Crystal	Symmetry	Theory	Result
AgMgVCl6	P-31c	r2SCAN+U shifted to the HSE06 gap	static refractive index n(0) 1.89; ε_inf 3.56; refractive index at 589 nm 1.94; static electronic birefringence 0.007; Δn at 589 nm 0.003; direct absorption onset at α = 1 μm⁻¹ 2.73 eV
Zr20Ge13	P2/m	r2SCAN meta-GGA	average Zr Bader charge 1.18 e; average Ge Bader charge -1.81 e
Na2InAcI6	R3	r2SCAN+rVV10	average Na Bader charge 0.87 e; average In Bader charge 0.67 e; average Ac Bader charge 2.05 e; average I Bader charge -0.74 e
Ca4Ga2Sn5	P2/m	r2SCAN meta-GGA	bare plasma frequency ωpl 4.70 eV; vF,rms 7.58 ×10⁵ m/s; figure of merit ρ0λ 18.2 ×10⁻¹⁶ Ω m²; smallest principal plasma frequency 2.90 eV; maximum plasma energy ħω_p 6.52 eV; figure of merit ρλ along the optimal transport axis 11.0 ×10⁻¹⁶ Ω m²